PBE0-D3(BJ)/SMD//B3LYP-D4 predicts that Si-N cleavage by F⁻(aq) + NH$_4$⁺(aq) in Si(NH$_2$)$_2$(OH)-NHSiH$_3$ (SiN cluster model) (with 3 extra water molecules treated explicitly, 1 mol L⁻¹ preassembled etchant, via an associative pathway) (remark: this method missed its lab check) has a Gibbs energy of the reactant complex relative to the separated reactants (25 °C) of 4.5 kJ/mol, a Gibbs energy of the first transition state relative to the separated reactants (Si-F forms, 25 °C) of 44.5 kJ/mol, a Gibbs energy of the first intermediate relative to the separated reactants (adduct, 25 °C) of 27.3 kJ/mol, a Gibbs energy of the second intermediate relative to the separated reactants (adduct, 25 °C) of -14.6 kJ/mol, a Gibbs energy of the third intermediate relative to the separated reactants (adduct, 25 °C) of 5.3 kJ/mol and a Gibbs energy of the fourth transition state relative to the separated reactants (H transfer, 25 °C) of 32.9 kJ/mol.
binary-encounter-Bethe (BEB) theory on Hartree-Fock orbitals with an ωB97M-V threshold predicts that gaseous ZrH2Cl (name: chlorodihydridozirconium) (remark: not checked against measurements; Hartree-Fock's electronic state may differ from DFT's; a structure keeps a stray imaginary mode) has a total electron-impact ionization cross section at 8 eV of 0.0123 Å², a total electron-impact ionization cross section at 10 eV of 0.262 Å², a total electron-impact ionization cross section at 12 eV of 0.591 Å², a total electron-impact ionization cross section at 15 eV of 2.02 Å², a total electron-impact ionization cross section at 20 eV of 4.39 Å² and a total electron-impact ionization cross section at 30 eV of 7.00 Å².